{"formula": "H-phase Ti2AlC(10-11) slab", "xc": "r²SCAN", "surface energy [J/m²]": 2.26}